Calculations on free holes in monoclinic In2Te2Se (Cc) with r²SCAN with spin–orbit coupling yield a Seebeck coefficient (1e+18 cm⁻³ doping, 900 K) of 644 μV K⁻¹, a Seebeck coefficient (1e+19 cm⁻³ doping, 900 K) of 450 μV K⁻¹, a Seebeck coefficient (1e+20 cm⁻³ doping, 900 K) of 262 μV K⁻¹ and a Seebeck coefficient (1e+21 cm⁻³ doping, 900 K) of 106 μV K⁻¹.